| formula | space group | system | method | remark | result |
|---|---|---|---|---|---|
| monoclinic TlCu2TaS4 | Pm, monoclinic | Sb_Ta, substituted fraction x = 1/4 | LC-ωPBE | - | theoretical largest eigenvalue gap in the neighborhood of the Fermi level 7.086 eV; theoretical occupied-unoccupied gap 7.086 eV |
| monoclinic ordered PtS0.25SeTe0.75 | Pm, monoclinic | - | r²SCAN+rVV10 | - | length of lattice vector a 6.632 Å; lattice parameter b 3.843 Å; cell parameter along the c axis 10.40 Å |
| cubic Hf3Au2Al | Fd-3m, cubic | Va_Al[0], pure-element reservoirs, 24-atom supercell | PET-OMat-S (machine-learned potential) | - | defect formation energy 2.09 eV |
| monoclinic KRuPb2O6 | P21/c, monoclinic | (010)-oriented surface, film thickness 12.5 Å | r2SCAN | doubtful | work function Φ 5.04 eV |